At the r²SCAN level, hydrogen interstitial near the heterointerface of an amorphous ZrO<sub>2</sub> film on amorphous Al<sub>2</sub>O<sub>3</sub> (4.2 Å inside a-ZrO<sub>2</sub> from interface 2, coordinated by 1 O (q = +1) or 2 Zr (q = -2)) (remark: one site in one model; the same calculation in HSE06 missed its lab check) shows a transition level above valence band of amorphous ZrO2 (+1/-1) of 2.82 eV.